First-principles data

In1 La2 Rh4 Sn3 (No. 115), neutral rhodium vacancy (site 3 of 3), 30-atom cell, from the pure elements
functional: r2SCAN
defect formation energy: 1.08 eV